{"compound": "free-standing brookite TiO₂ nanosheet with (010) faces and 6 cation layers", "system": "planes indexed using lattice constants 9.2, 5.4, 5.1 Å, after adsorption of 2 H₂O on each face of the 47 Å² cell", "method": "r2SCAN+rVV10", "remark": "not checked against measurements", "longitudinal surface stress along the 5.12 Å edge of the surface cell (negative if compressive) [N/m]": -0.24, "surface stress ⊥ 5.12 Å cell edge (+ tensile, − compressive) [N/m]": -0.63, "absolute in-plane shear surface stress parallel to the 5.12 Å cell edge [N/m]": 0.04}